Calculated properties

Q: What does HSE06 give for the (100) surface plane of VCr₂Mn (#139) (10.0 Å thin film)?
A: The computed E_gap is 0.00 eV.

Q: What does HSE06 give for the (10-10) surface of ThPtIn (P-62m) (6.5 Å film)?
A: The computed E_gap is 0.00 eV.